First-principles data

compound	symmetry	theory	shear modulus G [GPa]	elastic modulus (E) [GPa]
Cs3LuAs2	Ibam	r2SCAN	8	20
Ni5IrTe4	Pm	r2SCAN	33	87
Ag3Ta4O12	Im-3	r2SCAN	94	244
CaAl2O4	P21/m	r2SCAN	100	251
VF4	C2/c	r²SCAN+U+rVV10	13	34
Li2Ru4Ga3	I4/mmm	r²SCAN+rVV10	47	118
AgIn5Hf2(BO3)8	R-3	r2SCAN	57	151
VO(AsO4)	P4/n	r2SCAN	38	87
Bi2Ti2O7	P212121	r2SCAN	53	139
Zn(SH)2	Fdd2	r2SCAN	11	26
PtCu8	P-3m1	r2SCAN	64	172
Pt7Te	I4/mmm	r²SCAN+rVV10	47	123
Ag2SiS3	C2/m	r²SCAN+rVV10	10	28
CsCdHfPSe2	Cmcm	r²SCAN+rVV10	24	60
WZnGa2	I4/mmm	r²SCAN+rVV10	114	279
NaAl7ON7H	C2/m	r2SCAN	91	224
Hf2Zr5B4N4	R-3m	PBEsol	171	416
KTaSe2	P63/mmc	r²SCAN+rVV10	46	113
Cs4Rb2MgV2PoO8	P-3m1	r2SCAN	11	29
Sc10Ru2Sn5	Cm	r2SCAN	37	96
AcSi2	P6/mmm	r²SCAN+rVV10	21	58
Nb12BeAl4SiC6	P-6	r2SCAN	119	294
CdMnHf2O7	Cmcm	r2SCAN	108	277
W2NiPt3	Pmmm	r2SCAN	138	359